Simulation summary

GeSi12C (R3m), P atom occupying a Ge lattice site, 1/4 substitution
functional: DFT-r2SCAN
DOS within ~0.4 eV of EF: 0.109 states/eV per atom

BaV2CoO8 (P-3), (11-20) surface plane, 7.7 Å thick
functional: DFT-HSE06
electron affinity: 5.54 eV

ordered Ge0.25Si0.75 (I-42d), (110) surface plane, 7.8 Å layer with hydrogen surface passivation
functional: TASK
calculated energy band gap: 1.77 eV

LaYFe2CGe2 (Cm)
functional: DFT-r2SCAN
DOS within ~0.2 eV of EF: 0.500 states/eV per atom
GH: 61.09 GPa
VRH Young's modulus: 153.1 GPa
Poisson's ratio νH in the Hill approximation: 0.253
polycrystalline longitudinal sound velocity: 5.194 km s⁻¹
transverse acoustic velocity vT in polycrystalline form: 2.986 km s⁻¹

Ga7P3Sb4 (Cm), neutral P-on-Ga antisite defect (site 4 of 7), 42-atom supercell
functional: DFT-HSE06
calculated gap between the highest occupied and lowest unoccupied levels: 0.000 eV

FeCoNi2 (P-3m1), (10-10) surface, 6.4 Å film
functional: DFT-r2SCAN
workfunction: 4.90 eV

SrCu2B2O6 (I4/mcm), neutral F interstitial, 44-atom supercell
functional: DFT-HSE06
remark: not the ground state
calculated gap between the highest occupied and lowest unoccupied levels: 0.294 eV
total spin moment per cell: 7 Bohr magnetons
highest spin moment of any atom: 0.775 Bohr magnetons

ZrTiSi2O8 (Cm), Hf substituting for Ti, 1 in 4
functional: DFT-PBEsol
substitutional energy: -1.27 eV

RuI3 (ruthenium(III) iodide) (P-31m), atomically thin sheet, 2-layer-thick film
functional: rVV10
net magnetic moment μ: 0.00 μB/atom

ordered PdIn0.5Al0.5 (P4/mmm), (110) surface plane, 17.3 Å thick
functional: DFT (LDA)
remark: doubtful: it includes the strain energy of another functional's geometry
E_surf: 1.28 J m⁻²

CuC3NH4I, neutral H vacancy (site 4 of 4) in a sheet, 40-atom cell
functional: DFT-r2SCAN
distance between the outermost atomic planes: 5.415 angstrom
mean outward relaxation of the nearest neighbours around the defect: 0.009 angstrom
maximum host-atom displacement Δr_max: 1.762 angstrom

LaCu4In (F-43m)
functional: r2SCAN+SOC
calculated gap between the highest occupied and lowest unoccupied levels: 0.113 eV

ordered Cd0.4Hg0.2Zn0.4S (Cm), (010) surface plane, 7.9 Å thick
functional: DFT-HSE06
E_surf: 0.35 J m⁻²

RhPt2Pd8 (C2/m), (001) surface plane, 5.9 Å thick
functional: PET-OMat-S (machine-learned potential)
E_surf: 1.78 J m⁻²

BaMgAuAg (R3m)
functional: DFT-r2SCAN
DOS within ~0.4 eV of EF: 0.472 states/eV per atom

NiPdGe (P-62m)
functional: DFT-PBEsol
DOS within ~0.4 eV of EF: 0.468 states/eV per atom
Pd2Ge–Ni2Ge mixing energy (P-62m endmembers as reference): 95.80 meV atom⁻¹